First-principles data

* Hf3Pt4 (R-3), temperature: 1200: PET-MAD average linear CTE (300–1200 K, MD with a universal MLIP) 11.0 ×10⁻⁶ K⁻¹
* monoclinic Ge2 Np1 Pt2 (P2_1/c), temperature: 1200: PET-OMat, by classical dynamics average linear CTE (300–1200 K, MD with a universal MLIP) 16.0 ×10⁻⁶ K⁻¹
* monoclinic O6 Rb2 Sb1 Ta1 (C2/m), temperature: 1200: PET-MAD average linear CTE (300–1200 K, MD with a universal MLIP) 12.2 ×10⁻⁶ K⁻¹, thermal expansion anisotropy (max − min over the cell axes) from 300 K to 1200 K in MD with a universal interatomic potential 12.7 ×10⁻⁶ K⁻¹
* tetragonal Dy2 S3 Sc1 (I4/mmm), temperature: 1200: PET-OMat average linear CTE (300–1200 K, MD with a universal MLIP) 15.8 ×10⁻⁶ K⁻¹, thermal expansion anisotropy (max − min over the cell axes) from 300 K to 1200 K in MD with a universal interatomic potential 1.5 ×10⁻⁶ K⁻¹
* orthorhombic As2 K2 Pd1 (Cmcm), temperature: 1200: PET-MAD average linear CTE (300–1200 K, MD with a universal MLIP) 36.4 ×10⁻⁶ K⁻¹, thermal expansion anisotropy (max − min over the cell axes) from 300 K to 1200 K in MD with a universal interatomic potential 88.5 ×10⁻⁶ K⁻¹
* monoclinic Si1 U2 (C2/m), temperature: 1200: PET-OMat average linear CTE (300–1200 K, MD with a universal MLIP) 5.9 ×10⁻⁶ K⁻¹
* cubic Bi4 Gd3 Ni3 (I-43d), temperature: 1200: PET-OMat average linear CTE (300–1200 K, MD with a universal MLIP) 17.1 ×10⁻⁶ K⁻¹, thermal expansion anisotropy (max − min over the cell axes) from 300 K to 1200 K in MD with a universal interatomic potential 0.0 ×10⁻⁶ K⁻¹
* tetragonal La1 P1 Rh1 (I4_1md), temperature: 1200: PET-MAD average linear CTE (300–1200 K, MD with a universal MLIP) 10.7 ×10⁻⁶ K⁻¹, thermal expansion anisotropy (max − min over the cell axes) from 300 K to 1200 K in MD with a universal interatomic potential 1.0 ×10⁻⁶ K⁻¹
* tetragonal B2 Mg1 O4 (I-4), temperature: 1200: PET-MAD average linear CTE (300–1200 K, MD with a universal MLIP) 9.4 ×10⁻⁶ K⁻¹, thermal expansion anisotropy (max − min over the cell axes) from 300 K to 1200 K in MD with a universal interatomic potential 1.2 ×10⁻⁶ K⁻¹
* orthorhombic As1 O5 Ta1 (Cmc2_1), temperature: 1200: PET-MAD average linear CTE (300–1200 K, MD with a universal MLIP) 3.7 ×10⁻⁶ K⁻¹
* hexagonal Hf3 Si3 Ti2 (P6_3/mcm), temperature: 1200: PET-MAD average linear CTE (300–1200 K, MD with a universal MLIP) 8.5 ×10⁻⁶ K⁻¹, thermal expansion anisotropy (max − min over the cell axes) from 300 K to 1200 K in MD with a universal interatomic potential 6.0 ×10⁻⁶ K⁻¹
* tetragonal Be1 Cs2 O8 Ti3 (P-4m2), temperature: 1200: PET-MAD average linear CTE (300–1200 K, MD with a universal MLIP) 5.7 ×10⁻⁶ K⁻¹, thermal expansion anisotropy (max − min over the cell axes) from 300 K to 1200 K in MD with a universal interatomic potential 9.4 ×10⁻⁶ K⁻¹